{"compound": "K2U7O22", "space_group": "Pbam", "method": "r2SCAN meta-GGA", "theoretical band gap after filling with lithium [eV]": 0.00}
{"compound": "ferberite (iron tungstate)", "method": "r2SCAN+U", "theoretical band gap after filling with lithium [eV]": 1.94}